Simulation summary

Q: What does r²SCAN give for an O atom (of a hydroxyl; neighbours Zn at 2.03 Å (which has 4 O), In at 2.21 Å (6 O), In at 2.62 Å (6 O); H at 0.978 Å; 0.98 Å from the defect) at an O vacancy holding two H (charge +2; as one H on metal and a hydroxyl; the missing O was bonded to 1 In, 1 Ga and 2 Zn; nearest metals Ga at 1.8 Å, Zn at 2.1 Å, In at 2.3 Å, Zn at 2.5 Å and Zn at 3.3 Å) in a-InGaZnO4 cooled at a rate of 270 × 10¹² K/s (remark: such values missed their lab check; a learned potential made the glass)?
A: The quadrupole coupling C_Q of ¹⁷O is -4.12 MHz and the field-gradient asymmetry η is 0.28.

Q: What does optB88-vdW//rev-vdW-DF2 give for scission of surface-bound CHCO into surface-bound CH and CO on Ru(10-11) (remark: the same calculation in rev-vdW-DF2 missed its lab check)?
A: The activation barrier from the adsorbed reactant is 0.41 eV.